Simulation summary

According to SCAN, AlSb(110) surface (13.1 Å thick film) has an ionization potential (IP) of 5.0 eV. Experiment gives the (110) surface of AlSb (F-43m) an ionisation energy of 5.22 eV (single crystal, (110) face, 2e+17 carriers per cm³, 300 K, p-type, photoemission threshold).
At the PET-MAD-S 1.6 (machine-learned potential) level, the (100) surface of WMoSi4 in C2/m (15.6 Å film) shows a surface energy σ of 2.1 J/m^2.
According to rSCAN, trigonal HfWN in P31m has a density of electronic states g(E) within roughly 0.4 eV on either side of the Fermi level of 0.288 states/eV per atom.
According to TPSS, monoclinic InGaO3(100) surface (12.7 Å thick film) has an EA of 4.7 eV.
At the HSE06 level, α-GeSe in Pnma shows a theoretical band-gap energy of 1.2 eV. In experiments on it, the band gap is 1.16 eV (orthorhombic).
At the PBEsol level, orthorhombic NaMgF3(001) surface in Pnma (5.3 Å thick film) shows an EA of 2.1 eV.
According to r2SCAN, the (100) surface of NbWSi4 in Cmmm (9.1 Å film) has a density of electronic states g(E) within roughly 0.2 eV on either side of the Fermi level of 0.494 states/eV per atom.
According to r2SCAN0, BaSrTe2 in P4/mmm has a theoretical band-gap energy of 3.2 eV.
According to PBEsol, rhombohedral ZrVN2(10-10) surface in R-3m (3.6 Å thick film) has a density of electronic states g(E) within roughly 0.2 eV on either side of the Fermi level of 0.489 states/eV per atom.
According to r2SCAN, monoclinic ordered Ga0.5Al0.5As in Cm has a theoretical band-gap energy of 1.7 eV.
According to HSE06@PBE, monoclinic Ca4HfZr3S12 in Pm has a theoretical band-gap energy of 1.5 eV.
At the LDA level, orthorhombic Ca3GaAl2Sb(100) surface in Imm2 (10.8 Å thick film) (remark: doubtful: it includes the strain energy of another functional's geometry) shows a surface energy σ of 0.9 J/m^2.